DFT results

formula & system & method & remark & maximum total electron ionization cross section σ_max [Å²] & electron energy at the peak of the ionisation cross section [eV] \\
\hline
gaseous MoCl2(CO)3 & name: tricarbonyldichloromolybdenum & binary-encounter-Bethe (BEB) theory on Hartree-Fock orbitals with an ωB97M-V threshold & not checked against measurements; Hartree-Fock's electronic state may differ from DFT's; a ground state's spin is unsure & 17.7 & 83 \\
gaseous WF2(OH) & name: difluoro(hydroxo)tungsten & binary-encounter-Bethe (BEB) theory on Hartree-Fock orbitals with an ωB97M-V threshold & not checked against measurements; Hartree-Fock's electronic state may differ from DFT's; a ground state's spin is unsure & 8.23 & 98 \\
gaseous B(SiH3) & name: (silyl)boron & binary-encounter-Bethe (BEB) theory on Hartree-Fock orbitals with an ωB97M-V threshold & not checked against measurements; a structure keeps a stray imaginary mode & 7.03 & 57 \\
gaseous CuCl & name: copper monochloride & binary-encounter-Bethe (BEB) theory on Hartree-Fock orbitals with an ωB97M-V threshold & not checked against measurements; Hartree-Fock's electronic state may differ from DFT's & 6.76 & 82 \\
gaseous NbEtF4 & name: ethyltetrafluoroniobium & binary-encounter-Bethe (BEB) theory on Hartree-Fock orbitals with an ωB97M-V threshold & not checked against measurements; Hartree-Fock's electronic state may differ from DFT's & 11.9 & 104 \\
gaseous SnF(NH2)3 & name: triamidofluorotin & binary-encounter-Bethe (BEB) theory on Hartree-Fock orbitals with an ωB97M-V threshold & not checked against measurements & 11.6 & 82 \\
gaseous ZrCl2(OEt) & name: dichloro(ethoxo)zirconium & binary-encounter-Bethe (BEB) theory on Hartree-Fock orbitals with an ωB97M-V threshold & not checked against measurements; Hartree-Fock's electronic state may differ from DFT's & 16.8 & 76 \\
gaseous CoCp(N2) & name: (cyclopentadienyl)(dinitrogen)cobalt & binary-encounter-Bethe (BEB) theory on Hartree-Fock orbitals with an ωB97M-V threshold & not checked against measurements; Hartree-Fock's electronic state may differ from DFT's & 16.7 & 84 \\